| Formula | Space group | Case | Functional | Remark | Surface energy [J/m²] | measured |
|---|---|---|---|---|---|---|
| β-cobalt | - | (1 1 0) slab, film 7.3 angstroms in thickness | CHGNet 0.3.0 (machine-learned potential) | - | 1.7 | Co (Fm-3m): mean surface energy = 2.282 J/m² (high temperature, near melting point) |
| lead(II) chloride | Fm-3m, no. 225 | (1 1 0) slab, film 12.2 angstroms in thickness | DFT-PBEsol | - | 0.2 | - |
| LiAuO | I4/mmm | (100) surface, 9.2 Å film | PET-OMat-S (machine-learned potential) | - | 1.7 | - |
| Al2NP | P3m1 | (11-20) surface, 3.5 Å film | DFT-PBE | doubtful: it includes the strain energy of another functional's geometry | 0.4 | - |